Calculated properties

[PET-MAD-S 1.6 (machine-learned potential)] indium gallium aluminum antimonide (InGa₂AlSb₄) [R3m, rhombohedral], V_Ga⁰ (site 2 of 2), 32-atom cell, μ_i = μ_i(pure element): formation energy = 2.4 eV
[MACE-MPA-0 (machine-learned potential)] indium telluride (InTe) [Fm3̄m, cubic], (110) facet, film 8.7 angstroms in thickness: surface energy = 0.2 J/m2